First-principles data

Compound, Space group, Case, experiment, Theory, Remark, ΔEf [eV per atom]
orthorhombic Nb3CN2, Immm, -, -, PET-MAD-S 1.6 (machine-learned potential), -, -1.03
rhombohedral InAlTe3, R-3, -, -, PBE+D3(BJ), doubtful: it includes the strain energy of another functional's geometry, -0.28
rhombohedral CdZn4S4Te, R3m, -, -, SevenNet-l3i5 (machine-learned potential), -, -0.65
orthorhombic Cu3TaSe2S2, Cmm2, -, -, GGA-PBEsol, -, -0.56
sinoite (Si2N2O), -, -, "formation enthalpy = -887.5 kJ/mol (sinoite, 298.15 K)", LDA, -, -1.97
Ti3InO6, R3, -, -, SevenNet-0 (machine-learned potential), -, -2.56
BiSbTe3, C2/m, -, -, PBE+D3(BJ), -, -0.18
ZnSnO3, R32, -, -, r2SCAN+D3(BJ), -, -1.79
hexagonal InGaS2, P63mc, "2D sheet, 1L nanosheet", -, SevenNet-0+D3(BJ) (machine-learned potential), -, -0.58
rhombohedral Fe2O3, R-3c, -, "formation enthalpy = -824.2 kJ/mol, or -1.708 eV/atom (α, 298 K)", GGA-PBE, -, -1.14
tetragonal Cu4Zn, I4/m, -, -, PET-OMat-S (machine-learned potential), -, -0.05
monoclinic Ti4TaSiGe6, P2, -, -, BLYP, -, -0.13
YSc2Al3N6, P2/m, -, -, PET-MAD-S 1.6+D3(BJ) (machine-learned potential), -, -1.61
rhombohedral Ga2SbBi, R3m, -, -, GGA-PBE, -, -0.07
L12 AuPd3, Pm-3m, -, -, GGA-PBEsol, -, -0.05
CaF2, Pnma, -, "CaF2 (fluorspar, Fm-3m): formation enthalpy = -1214 kJ/mol", LDA, doubtful: it includes the strain energy of another functional's geometry, -4.21
monoclinic VReSi4, C2/m, -, -, GGA-PBE, doubtful: it includes the strain energy of another functional's geometry, -0.43
rhombohedral Li2NbOsO6, R-3, -, -, SevenNet-0 (machine-learned potential), -, -1.92
trigonal Hf2SSe2Te, P3m1, -, -, rev-vdW-DF2, -, -1.34
orthorhombic MoGe2, -, -, -, PET-MAD-S 1.6 (machine-learned potential), -, -0.14
MoSTe, P-3m1, -, -, LAK, doubtful: it includes the strain energy of another functional's geometry, -0.46
alpha-Ga2O3, R-3c, -, "Ga2O3 (monoclinic, C2/m): formation enthalpy = -1089.1 kJ/mol (298 K)", r²SCAN, doubtful: it includes the strain energy of another functional's geometry, -2.10
monoclinic VW2Si3Ge3, Cm, -, -, r²SCAN, -, -0.12
monoclinic CoPtNi2Si4, Pm, -, -, PET-OMat-S (machine-learned potential), -, -0.54